La2Zn3Ga2 [#12] by hybrid DFT (HSE06) -> theoretical VBM–CBM gap 0.00 eV